Simulation summary

Q: What does PBEsol give for Sr4Ir4CdInSi2 (I4mm)?
A: The aggregate compressional wave velocity VP is 3.471 km s⁻¹, the transverse elastic wave velocity in the polycrystal is 2.069 km s⁻¹ and the Debye temperature ΘD from the average sound velocity is 237.5 K.

Task: estimate the HSE06 result for ZnCd2Se3 (P3m1) (remark: without LO-TO splitting).
Answer: highest optical phonon frequency at Γ 231 1/cm

Q: What does PBEsol give for MgCdZn3O5 (Imm2)?
A: The lowest zone-center optical phonon frequency (negative if imaginary) is 58.94 1/cm.

Q: What does HSE06 give for ScPd2Ag (P4/mmm)?
A: The ΔHf is -0.8 eV atom⁻¹.

Task: estimate the HISS result for gamma'-MoC (P63/mmc) (at 4 GPa).
Answer: calculated band gap 0.0 eV
In the lab, MoC (NaCl type, Fm-3m) at ambient pressure shows a band gap of 0 eV (a metal, no gap).

Task: estimate the PET-OMAD-S (machine-learned potential) result for Hf3NbCN3 (Pmm2).
Answer: lowest zone-center optical phonon frequency (negative if imaginary) 110.8 1/cm

Task: estimate the HSE06 result for NbVPt2 (P4/mmm).
Answer: ΔHf -0.7 eV atom⁻¹

Q: What does HSE06 give for In3Al2P2As3 (R3m)?
A: The ΔHf is -0.4 eV atom⁻¹.